Computed values

- LiCaBN2 (I-4m2): r²SCAN bulk elastic modulus 65 GPa
- Mn$_{3}$Co$_{4}$Al intermetallic (Cmmm), biaxially strained by +2.25% in the (001) plane: GGA-PBEsol a 5.731 Å, unit-cell edge length b 11.46 Å, unit-cell edge length c 2.768 Å, calculated density 7.813 g/cc, mean nearest-neighbor separation 2.443 Å, shortest center-to-vertex distance in the Mn coordination polyhedron 2.434 Å
- AuAlSe$_{2}$ (gold aluminum selenide) (I$\bar{4}$2d): HSE calculated VBM–CBM gap 1.10 eV
- delafossite AgInO2 (R-3m), +1.2% shear strain between [11-20] and [0001]: BLYP+D3 m$_{e}$* 0.28 m_e
- CuAuSn intermetallic (R$\bar{3}$m): SOGGA11 mean atomic volume 19.8 Å³/atom
- Y8C2BiSb3 (Amm2): GGA-PBEsol bulk elastic modulus 72 GPa
- NiCu (Pm-3m): r²SCAN formation energy 0.12 eV/atom
- MnTiCl$_{6}$ (manganese titanium chloride) (R$\bar{3}$): SCAN largest on-site spin moment 4.398 μ_B